Computed values

[HSE06] Cl on O's site in amorphous Ga-Zn oxide (Ga:Zn = 1:2), Fermi level at the conduction band minimum, against ½Cl2 and ½O2 (remark: a learned potential made the glass; not checked against measurements): σ of the defect formation energy E^f over all sampled sites for q = +1 = 0.34 eV
[BEEF-vdW on rescaled rev-vdW-DF2 geometries] Mg-substituted ZrSi2(021) (Si-terminated, one Si → Mg, site depth 5.3 Å), c shortest, b longest axis (c < a < b) (remark: the same calculation in rev-vdW-DF2 missed its lab check on pure metals): substitutional formation energy E_form (Mg supplied by solid magnesium, Si removed to solid silicon) = 1.21 eV
[HSE06 on r2SCAN geometries] amorphous gallium-zinc oxide (5:1 Ga:Zn), H atom (neighbours Ga at 1.56 Å (which has 3 O); nearest O at 2.44 and 2.55 Å) at an O vacancy with one H 2.9 Å away (charge -1; as H on metal; the missing O was bonded to 3 Ga; the metals nearest to the vacant site are Ga at 1.6 Å, Ga at 1.6 Å, Ga at 2.1 Å, Ga at 3.4 Å and Ga at 3.4 Å) (remark: such values missed their lab check, which had only other elements; a learned potential made the glass; metals trap two of the electrons): ²H quadrupole coupling constant C_Q = 0.071 MHz, electric-field-gradient (EFG) asymmetry η = 0.04
[rev-vdW-DF2//r2SCAN+rVV10] initially clean, siloxane-terminated α-quartz SiO2(0001) surface after adsorption of 2.8 HBr molecules per nm², 1.44 nm² slab cell (remark: a rebuilt layer, which a real surface needn't reach): ΔE_vac vs. the unmodified surface (referenced to the potential deep in the slab) = -0.35 eV